When SrAs3 (C2/m) (r2SCAN structure, axes c < b < a) is calculated with r2SCAN + Boltzmann transport with a constant mean free path (remark: not checked against measurements; without dispersion, so weakly bound layers or chains may lie too far apart; its Fermi surface is small, so slight doping could change this greatly), the transverse orbital magnetoresistance Δρ/ρ (averaged over three axes, with field times mean free path at 100 T nm) is 7.2 %, the transverse orbital magnetoresistance Δρ/ρ (averaged over three axes, with field times mean free path at 1000 T nm) is 260 %, the longitudinal orbital magnetoresistance Δρ/ρ (averaged over three axes, with field times mean free path at 100 T nm) is 3.1 % and the longitudinal orbital magnetoresistance Δρ/ρ (averaged over three axes, with field times mean free path at 1000 T nm) is 30 %. We ran scalar-relativistic Hartree-Fock on the isolated neutral Nb–Xe diatomic system (lowest-lying state found, measured from the free-atom dissociation limit) (remark: not checked against measurements) and found that its interaction energy (1.4 Å apart) is 66.81 eV, its interaction energy (1.5 Å apart) is 47.05 eV, its interaction energy (1.6 Å apart) is 33.26 eV, its interaction energy (1.8 Å apart) is 16.76 eV, its interaction energy (2 Å apart) is 8.451 eV and its interaction energy (2.2 Å apart) is 4.240 eV. When Al_W in W (wolfram) is calculated with PBEsol (remark: this method missed its lab check), the change in formation energy at a hydrostatic volume change of -1.5% is -46 meV, the change in formation energy at a hydrostatic volume change of +1.5% is 37 meV, the change in formation energy at -2% biaxial strain in the (110) plane is -100 meV, the change in formation energy at +2% biaxial strain in the (110) plane is 31 meV, the change in formation energy at -1% strain under uniaxial stress along [100] is -20 meV and the change in formation energy at +1% strain under uniaxial stress along [100] is 5 meV. When interstitial F in non-crystalline InGaZnO4 (fluoride site in the -1 state, F–cation distances 1.92 Å (Ga) and 2.12 Å (Zn), EF at the CB edge, ref. ½F2) is calculated with HISS (remark: a learned potential made the glass; not checked against measurements; one site in one model), the formation energy (charge -1) is -3.78 eV. When the aqueous cleavage of the Hf-O bond of Hf(OH)3-OSi(OH)3 (a cluster model of a silicate of Hf) by F⁻ (3 further explicit waters, etchant at 1 mol/L, a path on which the metal first binds the new group) is calculated with ωB97M-V/C-PCM//B3LYP-D4 (remark: this method missed its lab check; the change with temperature is unreliable; the metal has fewer neighbors than in many solids, so may react far more easily than its film; the metal may hold too few waters; ωB97M-V's barriers on metals are below measured ones; forms with a further bridge, which can be much lower, were left out), the log10 of the Eyring rate per bond in s⁻¹ (80 °C, 1 mol/L of etchant) is 3.7. We ran HSE06 on the v_Ga–As_N center in GaN (gallium mononitride) (total magnetic moment 0 μB for q = -1 and 1 μB for q = -2) (remark: the same atoms are lower as another defect; one charge is never the lowest (negative U); such barriers missed their lab check, and real ones can be far lower) and found that its classical capture barrier from the configuration-coordinate curves (electron capture at charge -1) is 0.00 eV, its Marcus capture barrier (electron capture at charge -1) is 0.00 eV and its Marcus capture barrier (hole capture at charge -2) is 1.45 eV. We ran r2SCAN+rVV10 on a free-standing (101) film of 5 cation layers cut from tetragonal (P42/nmc) Hf0.5Zr0.5O2 (indexed on a 3.6 × 3.6 × 5.2 Å cell, Hf and Zr in alternate planes, with 4 H2O taken up on each face per 45 Å² cell) (remark: not checked against measurements; it may have no barrier to the lower form; sensitive to the arrangement of H; only metastable) and found that its mean bond length of O bound to 3 cations (at the face with the higher vacuum level) is 2.08 Å, its mean Bader charge of O bound to 3 cations (at the face with the higher vacuum level) is -1.29 e, its mean bond length of O bound to 4 cations (at the face with the higher vacuum level) is 2.24 Å, its mean Bader charge of O bound to 4 cations (at the face with the higher vacuum level) is -1.33 e, its mean bond length of OH bound to 1 cation (at the face with the higher vacuum level) is 2.13 Å and its mean Bader charge of OH bound to 1 cation (at the face with the higher vacuum level) is -0.71 e. We ran LDA on Hf0.5Zr0.5O2 (polar orthorhombic, No. 29) doped with La on 6.25% of cation sites and F on 3.12% of anion sites (fully relaxed at zero stress, one Hf15Zr15La2O62F2 special quasirandom structure, uniform switching path that exchanges the polar and spacer layers) (remark: not checked against measurements) and found that its energy of the reversed state relative to the start, with the dopants left in place is 33.0 meV per formula unit and its spontaneous polarization (half the charge switched along c) is 51.5 μC/cm². When the band of the bend of NH bonded to two Si (the lower in wavenumber of 2 such; 2 modes per cell) at the reacting site before the step N-H* + MoCl5 → N-MoCl4* + HCl on β-Si3N4(0001) surface terminated with 6.0 NH2 and 6.0 NH per nm² (in-plane cell area of 1.5 nm²) is calculated with rev-vdW-DF2 (remark: such values missed their lab check in r2SCAN+rVV10), the harmonic wavenumber (intensity-weighted mean) is 784 cm-1. We ran harmonic transition-state theory on RPBE//rev-vdW-DF2 on Mo(NH3)Cl4* → MoCl4* + NH3* on the Mo/N-terminated β-Mo2N(001) surface (remark: the program warned about an electronic state; only an estimate, as no saddle converged) and found that its log10 of the backward rate constant in s⁻¹ (300 °C, per site at unit coverages) is 6.8. When a surface Ti atom (bonded to H and 8 Si, and to C of the adsorbate; level with the adsorbate-free surface's top heavy atom) beside reacted Pt(MeCp)Me3 (split into C3H9Pt (on Si and Ti) and C6H7 (on Ti)) on pristine (001) facet of C54-type TiSi2 (areal coverage of 0.64 per square nanometer) is calculated with RPBE ΔSCF on r2SCAN+rVV10 geometries (remark: its lab check passed, but had no case like this; the thin slab distorts; the surface is metastable, as it has a lower form; its calibration, in a metal, may not carry over; other products may be lower), the core-level Ti 2p3/2 binding energy (from the Fermi level, calibrated to one measured line) is 454.08 eV. We ran r2SCAN on InAs (F-43m) with C on 3.12% of the As sites (5.6×10²⁰ cm⁻³) (periodic array of neutral dopants, at the undoped r2SCAN+rVV10 lattice, site symmetry -43m) (remark: not checked against measurements) and found that its mean nearest-neighbor distance of C is 2.235 Å, its displacement of C from the lattice site is 0.00 Å and its mean nearest-neighbor distance of the replaced atom in the undoped host is 2.634 Å. We ran scalar-relativistic MP2 on the isolated neutral S–Cl diatomic system (lowest-lying state found, measured from the free-atom dissociation limit) (remark: not checked against measurements) and found that its interaction energy (0.15 Å apart) is 9747.5 eV, its interaction energy (0.2 Å apart) is 5606.1 eV, its interaction energy (0.25 Å apart) is 3532.7 eV, its interaction energy (0.3 Å apart) is 2414.1 eV, its interaction energy (0.35 Å apart) is 1752.3 eV and its interaction energy (0.4 Å apart) is 1247.4 eV. We ran r2SCAN on the v_O–Nb_Hf center in baddeleyite-type hafnium(IV) oxide (O site with 3 Hf ligands, mean bond length 2.08 Å, net spin moment 1 μB when the charge is +2 and 0 μB when it is +1) (remark: such barriers missed their lab check, and real ones can be far lower) and found that its classical capture barrier from the configuration-coordinate curves (electron capture at charge +2) is 0.27 eV and its Marcus capture barrier (electron capture at charge +2) is 0.22 eV. We ran LAK on r2SCAN geometries on an In atom (neighbours O at 2.05, 2.13, 2.14 and 2.17 Å; H at 1.85 and 2.41 Å; nearest metal Zn at 3.17 Å; 1.85 Å from the defect) at an O vacancy holding two H (charge +1; as two H on metals; the missing O was bonded to 3 In and 1 Zn; nearest metals In at 2.2 Å, In at 2.2 Å, In at 2.5 Å, Zn at 2.6 Å and In at 3.3 Å) in amorphous In-Zn oxide (In:Zn = 2:1) (remark: a learned potential made the glass; the structure isn't a minimum in HSE06; the isotropic part lacks core polarization; this form is never the stable one in HSE06) and found that its isotropic ¹¹⁵In hyperfine coupling is -95.0 MHz, its principal ¹¹⁵In hyperfine value (smallest in size) is -91.0 MHz, its principal ¹¹⁵In hyperfine value (middle in size) is -97.0 MHz and its principal ¹¹⁵In hyperfine value (largest in size) is -98.0 MHz. We ran r2SCAN on a Ga atom (neighbours O at 1.81, 1.84 and 1.85 Å; H at 1.73 Å; nearest metal Zn at 2.95 Å; 1.73 Å from the defect) at an O vacancy holding two H (charge +2; as one H on metal and a hydroxyl; the missing O was bonded to 1 In, 1 Ga and 2 Zn; nearest metals Ga at 1.9 Å, Zn at 2.0 Å, Zn at 2.2 Å, In at 3.1 Å and Ga at 3.5 Å) in a-In–Ga–Zn–O with cation ratio In:Ga:Zn = 1:3:6 (remark: not checked against measurements; a learned potential made the glass; without the cell's charged background, about 0.2 eV higher per unit of positive charge; with the core hole its sign may differ) and found that its initial-state Ga 1s binding-energy shift (relative to its element's mean in the defect-free film) is 0.66 eV and its initial-state Ga 1s binding-energy shift (relative to the same atom without the defect) is 0.67 eV.